First-principles data

- Si_1 on clean GaN(101̄0): r2SCAN+rVV10 (remark: this method missed its lab check on barriers; the adatom is metastable, as it's lower once it enters or rearranges the surface; the program warned about an electronic state) activation energy for surface diffusion by hopping, second-lowest-barrier direction 2.079 eV